Calculated properties

compound & symmetry & theory & result \\
\hline
Sc3Zr2 & C2/m & r2SCAN meta-GGA & resistivity times mean free path along worst axis 38.8 ×10⁻¹⁶ Ω m²; spin polarisation of current 9 % \\
Y2MnIr4Ge3 & P-4m2, tetragonal & r2SCAN meta-GGA & resistivity times mean free path along worst axis 42.9 ×10⁻¹⁶ Ω m² \\